Task: estimate the DFT-r2SCAN result for a neutral P-site vacancy (VP) (site 2 of 2) in orthorhombic MgSiP$_2$O$_8$ [Amm2] (supercell of 24 atoms).
Answer: total spin magnetic moment of the cell 3 Bohr magnetons and max. atomic spin moment m$_s$ 0.715 Bohr magnetons

Q: What does revTPSS give for a substitutional Ga impurity at the Zn site (GaZn) in ZnAl$_2$O$_4$ spinel (25% Ga doping) (remark: doubtful)?
A: The total spin magnetic moment of the cell is 0.206 Bohr magnetons and the max. atomic spin moment m$_s$ is 0.064 Bohr magnetons.